* amorphous gallium zinc oxide with an atomic Ga:Zn ratio of 1:5, Ga atom (bonded to 4 O and 1 H; to 4 O without the defect; 1.78 Å from the defect) at interstitial H (charge -1; as H on metal; nearest metals Zn at 1.7 Å, Ga at 1.8 Å, Zn at 2.2 Å, Zn at 3.0 Å and Zn at 3.1 Å): HSE06 on r²SCAN geometries (remark: such values missed their lab check; a learned potential made the glass; usually not the lowest form at this charge; the sign means little, as η is near 1) ⁷¹Ga quadrupolar coupling constant C_Q 6.8 MHz
* antipolar orthorhombic (Pbca) ZrO2 with Ga on 3.12% of the cation sites and V on 3.12% of the cation sites, stress-free, one quasi-random Zr30GaVO64 cell: DFT (LDA) (remark: not checked against measurements) calculated band gap E$_g$ (counting any defect levels) 1.9 eV
* gaseous SnCl(NMe2)2, name: chlorobis(dimethylamido)tin: binary-encounter-Bethe (BEB) theory on Hartree-Fock orbitals with an ωB97M-V threshold (remark: this method missed its lab check; its ionization threshold is unsure) maximum of the total ionization cross section σ$_{ion}$(E) for electron collisions 22.2 Å²
* amorphous SiOₓ with x = 1.5 (modelled as Si44O66), reaction Si-Si + HCl → Si-Cl + H-Si of one molecule with one Si-Si bond, at one 2.3 Å bond picked for a low transition state, with the attacked Si bonded to 2 O and 2 Si, and the leaving Si to 3 O and 1 Si at angles of 107°, 108° and 116° to the bond: r²SCAN+rVV10 (remark: the glass is a bond-switching model; other bonds change too) ZPE correction to the barrier measured from the separated reactants (free gas and empty glass) 0.00 eV
* 4H-SiC (space group P63mc), Mg on Si's site next to interstitial F, 4H polytype, charge 0, spin 1/2, on the quasi-cubic site of Si, about Cs symmetry, nucleus: Si with 4 C at 1.85 to 1.90 Å, 1.85 Å from the atom with the most spin, mean of 2 alike: PBEsol on HSE06 geometries (remark: the isotropic part lacks core polarization) ²⁹Si isotropic hf coupling (A$_{xx}$ + A$_{yy}$ + A$_{zz}$)/3 18.0 MHz, silicon-29 dipolar hyperfine coupling constant (A∥ − A$_{iso}$)/2 0.02 MHz
* α-aluminum oxide (space group R$\bar{3}$c), calcium substituting for aluminum ($\mathrm{Ca_{Al}}$), charge +2, spin 3/2, about C3 symmetry, nucleus: O with 3 Al at 1.87 to 1.95 Å, 1 O at 2.14 Å and 1 Ca at 2.16 Å, 2.14 Å from the atom with the most spin, mean of 3 alike: DD-PBE0 on HSE06 geometries (remark: the ground state is unsure) ¹⁷O A$_{iso}$ -23.4 MHz, anisotropic part b of the ¹⁷O hyperfine interaction (A∥ = a$_{iso}$ + 2b) -25.3 MHz, ¹⁷O C$_Q$ -7.40 MHz, Voronoi spin population of the atom 0.453 electrons
* aqueous cleavage of the Si-Cl bond of Si(SiH3)3-Cl (a cluster model of silicon after a halogen's etch) by HO2⁻ (keeping its O-O bond), 3 further explicit waters, etchant at 1 mol/L, associative path: PBE0-D3(BJ)/SMD//B3LYP-D4 (remark: this method missed its lab check; no saddle was found, so a constrained structure stands in for it; in ωB97M-V/SMD it lies below a neighboring minimum, so is no barrier from that side) Gibbs energy at 25 °C of the second transition state, where the silicon–chlorine bond breaks, referenced to infinitely separated reactants -47.3 kJ/mol
* fluorinated monoclinic HfO2(-111), with 18.3 F per nm², recoil ejection of F from the surface, kick 25° from the outward normal at a random open azimuth to the F atom, which has 1 F-Hf bond to the surface and is outermost, 1.31 nm² cell at 0 K, one trajectory after a recoil of 8.179 eV: r²SCAN molecular dynamics potential energy change at 7.25 fs 2.06 eV, potential energy change at 14.62 fs 3.83 eV, potential energy change at 23.4 fs 5.01 eV, potential energy change at 35.52 fs 5.83 eV, potential energy change at 47.24 fs 6.16 eV
* bare Re(0001), ordered monolayer of the thiol C4H10S (R-SH → RS* + ½ H2, R = butyl): rev-vdW-DF2 (remark: this kind of calculation missed its lab check) surface coverage that minimizes the energy per molecule (out of 3.81, 4.36 and 5.08) 4.36 molecules/nm²
* cassiterite (stannic oxide), nitrogen–nitrogen complex ($\mathrm{N_{O}}$–$\mathrm{N_{O}}$), charge 0, spin 1, about C2h symmetry, nucleus: Sn with 5 O at 2.03 to 2.08 Å and 1 N at 2.10 Å, 2.1 Å from the atom with the most spin, mean of 2 alike: r²SCAN on HSE06 geometries Voronoi spin population of the atom -0.006 electrons
* OH-terminated α-cristobalite SiO$_2$(101) with 4.9 single Si-OH groups per nm², band of the torsion of OH bonded to Si (mixed with the torsion of OH bonded to B; one mode per cell) at the reacting site before the step B-O-H* + HfCl4 → B-O-HfCl3* + HCl (earlier: BCl3 binds at O-H and loses Cl as HCl, then H2O replaces the grafted group's Cl with OH, releasing HCl (twice)), 1.6 nm² cell: r²SCAN+rVV10 (remark: not checked against measurements) infrared intensity I$_⊥$ (per cell, field perpendicular to the surface plane) 0.0 km/mol
* InN (space group P63mc), wurtzite structure, in tension along [0001], other stresses relaxed: DFT (r2SCAN) stored elastic energy at 1% elongation 0.9 meV/atom, stored elastic energy at 2.5% elongation 5.5 meV/atom, stored elastic energy at 5% elongation 22.5 meV/atom, stored elastic energy at 7.5% elongation 50.9 meV/atom, stored elastic energy at 10% elongation 90.1 meV/atom, stored elastic energy at 12.5% elongation 138.5 meV/atom